First-principles data

InGa3Se4 (P63mc), Ga vacancy, site 2a at 0 0 0.08 / r²SCAN+rVV10 with HSE06 band edges / charge-state transition level (0/1-) referenced to the VBM: 0.06 eV / charge-state transition level (0/1-) under the CBM: 1.49 eV
CuInSeS (Cc), (010) surface, ending in Se over In, from the bulk band edges / r2SCAN / electron affinity (EA): 4.80 eV